Ba2Mg3In (R-3m) (on the lattice of Ba2Mg3Al) was studied in DFT (r2SCAN), where its DOS within ~0.2 eV of EF equals 0.793 states/eV per atom.
Within LDA (VWN), Ca1 La1 Pt4 (F-43m, no. 216) is found to have a DOS within ~0.2 eV of EF of 0.752 states/eV per atom.
Within LDA (VWN), Sr2Zn3Al4Si (P-4m2) is found to have a DOS within ~0.2 eV of EF of 0.304 states/eV per atom.
Within DFT-LDA, B2 Cr1 V1 (Amm2, no. 38) is found to have a DOS within ~0.2 eV of EF of 0.561 states/eV per atom and an average Fermi velocity of 3.462 10⁵ m/s.
Within r2SCAN+rVV10, Ni2 Ti1 W1 Zn2 (P-3m1, no. 164) is found to have a DOS within ~0.2 eV of EF of 0.379 states/eV per atom, an isotropically averaged Drude plasma energy of 3.462 eV, a ħω_p,ab of 3.051 eV, a free-carrier plasma energy in the c direction of 4.164 eV, a direction-averaged resistivity scaling figure of merit (ρ0λ) of 16.84 10⁻¹⁶ Ω m² and a basal-plane ρλ of 20.30 10⁻¹⁶ Ω m².
Within r2SCAN+D3(BJ), 2H-tantalum diselenide (+1.6% uniaxial strain along [1-100], other dimensions held) is found to have a DOS within ~0.2 eV of EF of 0.791 states/eV per atom, an elastic strain energy of 2.901 meV/atom and a σ (uniaxial, tension positive) of 2.596 GPa.
nickel(II) telluride (Cmcm, no. 63) (on the lattice of PtTe) was studied in r2SCAN+SOC, where its DOS within ~0.2 eV of EF equals 0.788 states/eV per atom and its average Fermi velocity equals 3.895 10⁵ m/s.
Within LDA+SOC, Ag2 La1 Li4 (I4/mmm, no. 139) is found to have a DOS within ~0.2 eV of EF of 0.645 states/eV per atom.
Ba2 Bi1 Cd6 Sb1 (Amm2, no. 38) (on the lattice of Ba2In6BiSb) was studied in hybrid DFT (HSE06), where its DOS within ~0.2 eV of EF equals 0.220 states/eV per atom.
Al6 Pd1 Sc2 (P-3m1, no. 164) (on the lattice of Y2PdAl6) was studied in HISS, where its DOS within ~0.2 eV of EF equals 0.392 states/eV per atom.
Cu3 Zn1 (P-6m2, no. 187) was studied in rMS-RPBEl, where its DOS within ~0.2 eV of EF equals 0.302 states/eV per atom and its average Fermi velocity equals 9.790 10⁵ m/s.
Within hybrid DFT (HSE06), LaHg3Al (I4mm) (on the lattice of LaZn3Al) is found to have a DOS within ~0.2 eV of EF of 0.295 states/eV per atom.
Mg2 Pt1 Zn1 (Fm-3m, no. 225) was studied in rSCAN, where its DOS within ~0.2 eV of EF equals 0.281 states/eV per atom and its average Fermi velocity equals 11.53 10⁵ m/s.
tin arsenide (P63/mmc, no. 194) was studied in DFT-LDA, where its DOS within ~0.2 eV of EF equals 0.284 states/eV per atom.
Within DFT-LDA, Nb1 Pt1 Si1 (P63mc, no. 186) is found to have a DOS within ~0.2 eV of EF of 0.660 states/eV per atom.
F6 Fr1 Pt1 (R-3m, no. 166) (+1% biaxial strain in the (0001) plane) was studied in SCAN, where its DOS within ~0.2 eV of EF equals 1.672 states/eV per atom.
Within DFT (r2SCAN), Ag1 La1 (Pm-3m, no. 221) (on the lattice of MgLa) is found to have a DOS within ~0.2 eV of EF of 0.853 states/eV per atom and an average Fermi velocity of 5.095 10⁵ m/s.
ZrIrGe (P-6m2) was studied in HISS+SOC, where its DOS within ~0.2 eV of EF equals 0.528 states/eV per atom and its average Fermi velocity equals 4.922 10⁵ m/s.
Within hybrid DFT (HSE06), Ga2 Ni1 Pd1 Ti2 (P-6m2, no. 187) (at 12 GPa) is found to have a DOS within ~0.2 eV of EF of 0.439 states/eV per atom.
Within HSEsol, Mg1 Pd4 Y1 (F-43m, no. 216) is found to have a DOS within ~0.2 eV of EF of 0.326 states/eV per atom, a modulus of rigidity (Hill average) of 51.79 GPa, a VRH-averaged elastic modulus E of 138.0 GPa, a stiffness matrix element C11 of 190.0 GPa, a stiffness matrix element C12 of 110.1 GPa and a stiffness matrix element C44 of 61.60 GPa.
Within DFT (PBEsol), Ni3In2Ge (P6/mmm) is found to have a DOS within ~0.2 eV of EF of 0.563 states/eV per atom, a modulus of rigidity (Hill average) of 52.62 GPa, a VRH-averaged elastic modulus E of 139.1 GPa, a stiffness matrix element C11 of 211.1 GPa, a stiffness matrix element C12 of 124.7 GPa and a stiffness matrix element C13 of 65.94 GPa.
Within HSE12s, Ir5 Pt1 (Cmmm, no. 65) (+2% biaxial strain in the (001) plane) is found to have a DOS within ~0.2 eV of EF of 0.816 states/eV per atom, an elastic strain energy of 21.36 meV/atom and an average of the two in-plane principal stresses (tension taken as positive) of 11.65 GPa.
L12 FePt3 (Pm-3m) (-1.6% biaxial strain in the (001) plane) was studied in MVS (remark: not the ground state), where its DOS within ~0.2 eV of EF equals 0.611 states/eV per atom, its average Fermi velocity equals 4.451 10⁵ m/s, its spin polarisation of the electronic states near the Fermi level equals -53.11 % and its largest on-site spin moment equals 3.502 μ_B. Experiment gives unstrained FePt3 (Pm-3m) an ordered moment of 3.3 μB (for Fe).
As2 Bi1 Sb1 (R3m, no. 160) (-0.5% uniaxial strain along [1-100]) was studied in HSE06+D3(BJ), where its DOS within ~0.2 eV of EF equals 0.143 states/eV per atom, its elastic strain energy equals 0.183 meV/atom and its σ (uniaxial, tension positive) equals -0.428 GPa.
trichromium silicide (Pm-3n, no. 223) (-1% biaxial strain in the (111) plane) was studied in r2SCAN+rVV10, where its DOS within ~0.2 eV of EF equals 0.635 states/eV per atom, its elastic strain energy equals 3.833 meV/atom and its average of the two in-plane principal stresses (tension taken as positive) equals -5.599 GPa.
Ag2 K1 Sb1 (Fm-3m, no. 225) was studied in DFT (PBEsol), where its DOS within ~0.2 eV of EF equals 0.155 states/eV per atom, its average Fermi velocity equals 6.893 10⁵ m/s, its modulus of rigidity (Hill average) equals 11.38 GPa, its VRH-averaged elastic modulus E equals 31.70 GPa, its stiffness matrix element C11 equals 61.05 GPa and its stiffness matrix element C12 equals 43.21 GPa.
Ge1 Pt5 (C2/m, no. 12) was studied in DFT-LDA, where its DOS within ~0.2 eV of EF equals 0.890 states/eV per atom.
Within DFT (PBEsol), PtAgCu3 (R3m) is found to have a DOS within ~0.2 eV of EF of 0.330 states/eV per atom, a modulus of rigidity (Hill average) of 65.57 GPa, a VRH-averaged elastic modulus E of 175.1 GPa, a stiffness matrix element C11 of 313.0 GPa, a stiffness matrix element C12 of 127.8 GPa and a stiffness matrix element C13 of 110.6 GPa.
Au2 In1 Sb1 (Pm, no. 6) (+1.5% uniaxial strain along [010], other dimensions held) was studied in DFT (PBEsol), where its DOS within ~0.2 eV of EF equals 0.401 states/eV per atom, its average Fermi velocity equals 8.965 10⁵ m/s, its elastic strain energy equals 1.795 meV/atom and its σ (uniaxial, tension positive) equals 1.647 GPa.
Within r2SCAN-L, Ag1 Cu6 In1 (P-6m2, no. 187) is found to have a DOS within ~0.2 eV of EF of 0.234 states/eV per atom.
A15 tantalum was studied in r2SCAN+SOC, where its DOS within ~0.2 eV of EF equals 0.773 states/eV per atom.
Within DFT-LDA, Ga1 La1 Si1 (P-6m2, no. 187) is found to have a DOS within ~0.2 eV of EF of 0.250 states/eV per atom and an average Fermi velocity of 4.177 10⁵ m/s.